{"formula": "reduced-density amorphous InGaZnO4 (ρ = 4.75 g cm⁻³)", "case": "In atom (neighbours O at 2.05, 2.09, 2.13 and 2.14 Å; nearest metal Ga at 3.24 Å; 2.21 Å from the defect) at an O vacancy (charge +1; the missing O was bonded to 1 In and 2 Ga; nearest metals Ga at 1.9 Å, In at 2.2 Å, Ga at 2.6 Å, Zn at 3.2 Å and Zn at 3.3 Å)", "xc": "DFT-r2SCAN", "remark": "a learned potential made the glass; this form is never the stable one in HSE06", "net s spin on the atom (in its PAW sphere) [electrons]": 0.033, "net p spin on the atom (in its PAW sphere) [electrons]": 0.026, "net d spin on the atom (in its PAW sphere) [electrons]": 0.009}